| formula | space group | functional | electronic DOS in a window of about ±0.4 eV centered on the Fermi energy [states/eV per atom] |
|---|---|---|---|
| monoclinic Sr2Pd4BiSb | C2/c | HSE | 0.333 |